First-principles data

[r2SCAN+D3(BJ)-ATM] CaSiN₂(110) slab (space group I-42d, tetragonal), film 5.5 angstroms in thickness: ionisation energy = 4.36 eV
[HSE06] MnSe (space group R-3m, rhombohedral), V_Mn⁰ (7-fold site), 24-atom simulation cell (remark: not the ground state; doubtful: the result may owe much to the strain of another method's geometry): DOS within ~0.4 eV of EF = 0.244 states/eV per atom, spin polarization near the Fermi level = 97.32 %
[optB86b-vdW] Hf₂ZrIrAu₂Al₃ (space group Amm2, orthorhombic), Nb_Zr, site fraction 1/4 (remark: doubtful: it includes the strain energy of another functional's geometry): substitution energy E_sub = 1.17 eV
[DD-RSH-CAM] 2H-WS₂ (space group P6₃/mmc, hexagonal), La_W, site fraction 1/8 (remark: doubtful: the moment doesn't fit the electron count, so bands are partly filled on this k-mesh): calculated largest energy gap near the Fermi level = 0.364 eV, calculated electronic gap between occupied and empty levels = 0.000 eV, M_tot per cell = 1.5 μ_B, largest atomic spin magnetic moment = 0.336 μ_B; vs experimental value: undoped WS2 (2H, P63/mmc): band gap = 1.4 eV (bulk, indirect)
[PET-MAD-S 1.6 (machine-learned potential)] Au₈Ag₂InSn (space group C2/m, monoclinic): transverse sound velocity vt of the polycrystalline aggregate = 0.862 km s⁻¹, elastic Debye temperature θD = 110.6 K
[r2SCAN] RbAg₃Te₂ (space group P-3m1, trigonal), V_Te⁰, pure-element reservoirs, 36-atom supercell: ΔEf = 2.32 eV
[r2SCAN+SOC] In₃BN₄ (space group P6₃mc, hexagonal), C_N (site 1 of 2), site fraction 1/16 (remark: doubtful: it includes the strain energy of another functional's geometry): substitution energy E_sub = 2.92 eV
[rev-vdW-DF2] Ga₅BN₆ (space group P-62m, hexagonal) (remark: doubtful: the cell and its end members may not have kept one structure): ΔE_mix vs. P-6m2 BN and P-6m2 GaN = 115.3 meV/atom
[PET-OMAD-S+D3(BJ) (machine-learned potential)] ordered In₀.₄Ga₀.₆As₀.₄Sb₀.₆ (space group Imm2, orthorhombic): bulk modulus K = 55 GPa
[r2SCAN] Pd₁₄ZnAs (space group Amm2, orthorhombic), V_Pd⁰ (site 6 of 7), 32-atom simulation cell: mean outward displacement of first-shell atoms from the defect site = -0.072 Å, largest atomic shift in the host crystal = 0.289 Å
[MACE-MPA-0 (machine-learned potential)] InGa₂Sb₃ (space group C222₁, orthorhombic): polycrystalline shear modulus in the Voigt-Reuss-Hill approximation = 16.55 GPa, Hill-averaged Young's modulus = 44.31 GPa, Poisson's ratio (Hill) = 0.339, longitudinal wave speed cL in a polycrystal = 3.170 km s⁻¹, transverse sound velocity vt of the polycrystalline aggregate = 1.566 km s⁻¹, elastic Debye temperature θD = 178.1 K
[PBEsol] Ti₅Nb₃C₂N₆ (space group Pm, monoclinic), Sn_Nb (next to 1 C and 5 N), site fraction 1/6: substitution energy E_sub = 5.47 eV
[HSE06] VNi₂Ga (space group Fm-3m, cubic): DOS within ~0.4 eV of EF = 0.489 states/eV per atom
[HSE06] BaCaLa(100) slab (space group P4/nmm, tetragonal), film 3.9 angstroms in thickness (remark: doubtful: a label or description may not fit the structure that was computed): workfunction = 2.44 eV
[PBEsol+D3(BJ)] CsLiMgS₂ (space group C2/m, monoclinic): calculated largest energy gap near the Fermi level = 3.060 eV, calculated electronic gap between occupied and empty levels = 3.060 eV
[HISS] NpSi (space group Cmcm, orthorhombic): DOS within ~0.2 eV of EF = 0.708 states/eV per atom
[HSE06] LaSc5Zn4, (101) film, about 10 Å thick (on the ordered crystal's own axes): calculated bandgap energy = 0.00 eV
[HSE06] Hf₈C₃N₃S₂ (space group P-3m1, trigonal), C_S⁰, pure-element reservoirs, 48-atom supercell (remark: doubtful: it includes the strain energy of another functional's geometry): ΔEf = 2.01 eV
[HSE06] MnSnSe₄, Se_Sn⁰ in a sheet, 36-atom simulation cell: DOS within ~0.4 eV of EF = 0.089 states/eV per atom, spin polarization near the Fermi level = 25.72 %, M_tot per cell = 17.97 μ_B, largest atomic spin magnetic moment = 3.544 μ_B
[PBEsol] TaIrCo₄ (space group F-43m, cubic), V_Ir⁰, 24-atom simulation cell: DOS within ~0.4 eV of EF = 1.374 states/eV per atom, spin polarization near the Fermi level = -45.25 %, M_tot per cell = 19.53 μ_B, largest atomic spin magnetic moment = 1.280 μ_B
[HSE06] Rh3Ga (space group Pmmn): calculated bandgap energy = 0.00 eV
[BEEF-vdW] CaSb (space group P6₃/mmc, hexagonal) (remark: doubtful): n(589 nm) = 1.829, k at 589 nm = 1.025
[r2SCAN+D3(BJ)-ATM+SOC] HfPd5In4 (space group P4/mmm), (110) surface, 9.4 Å film: workfunction = 4.41 eV
[r2SCAN+SOC] NbMoCN (space group P-6m2), neutral C-on-N antisite, 32-atom cell, from the pure elements (remark: doubtful: it includes the strain energy of another functional's geometry): ΔEf = 1.53 eV